Computed values

Calculations on a single copper adatom on copper (111) with gold on a quarter of the top-layer lattice sites with RPBE (remark: not checked against measurements; the added element's arrangement is assumed) yield an Ea for hopping along the fast-diffusion direction of 0.209 eV.